compound  symmetry  case  method  net spin moment of the cell [μB]  largest spin moment on one atom [μB]
Al₄AsPSb₂  P3m1  Ti substitutional on Al (next to 1 As and 3 Sb), 1/36 substitution  PBEsol  0.902  0.568
NbOCl2Br  C2  neutral Nb vacancy, 30-atom cell  rVV10  1  0.476